Calculated properties

formula; space group; functional; remark; result; experiment
In1 Li2 Ni1; F-43m; r2SCAN meta-GGA; -; formation energy -0.2 eV/atom; -
Nd1 Pt1 Sb1; P63mc; r2SCAN meta-GGA; 4f levels left out; calculated band gap 0.0 eV; -
Al1 Au1 Hf1; F-43m; r2SCAN meta-GGA; -; calculated least direct gap 0.99 eV; -
As3 Mo1 Rb1 Re2; P21/m; r2SCAN+rVV10; -; "density 7.74 g/cm³; cohesive energy 4.86 eV/atom"; -
osmium tetraoxide; C2/c; r2SCAN meta-GGA; -; formation energy -1.0 eV/atom; formation enthalpy = -394.1 kJ/mol
thallium lead triiodide; Cmcm; DFT (PBE); -; formation energy -0.7 eV/atom; -
1T-TiSeS; P3m1; HSE06 hybrid DFT; -; band gap by HSE06 0.18 eV; -
NbReSi; Pnma; DFT (PBE); -; volume 15 Å³/atom; -
S4 Ta5 V1; Aem2; r2SCAN+rVV10; -; magnetic moment 0.0 μB/atom; -
Cu1 Ni2 O6 Te1; P-1; r2SCAN meta-GGA; -; "density 6.41 g/cm³; energy above competing phases 20 meV/atom; cohesive energy 4.31 eV/atom"; -
Ba2 Cr1 O6 W1; I4/mmm; r2SCAN meta-GGA; -; "density 7.35 g/cm³; energy above competing phases 60 meV/atom; cohesive energy 6.02 eV/atom"; -
Ba1 Nd1 O6 V2; Fm-3m; DFT (PBE); -; "shear modulus 92 GPa; Young's modulus 234 GPa"; -
Co8 O9; Cm; r2SCAN+U; -; "density 4.84 g/cm³; energy above competing phases 135 meV/atom"; -
iron dihydroxide; P21; r2SCAN+U+rVV10; -; formation energy -1.2 eV/atom; Fe(OH)2 (P-3m1): formation enthalpy = -136 kcal/mol (298.15 K, precipitated)
K9 Sb7 Y4; R3m; HSE06 hybrid DFT; -; calculated band gap 1.1 eV; -
Ba1 Co1 Cu1 O5 Y1; P4mm; r2SCAN+rVV10; -; volume 12 Å³/atom; -